r²SCAN+rVV10 predicts that a free-standing (111) film of 5 cation layers cut from non-polar orthorhombic (Pbcn) ZrO2 (indexed on a 5.0 × 5.6 × 5.2 Å cell, with 2 × (O replaced by NH) on each face per 48 Å² cell) (remark: not checked against measurements; the Pbcn crystal isn't quite a minimum; it may have no barrier to the lower form; only metastable) has a tensile surface stress along the 7.22 Å in-plane lattice vector (compression negative) of 1.65 N/m, a surface stress component perpendicular to the 7.22 Å axis (positive in tension) of 1.85 N/m and an absolute off-diagonal component of the surface stress tensor, with one axis along the 7.22 Å cell edge of 0.24 N/m.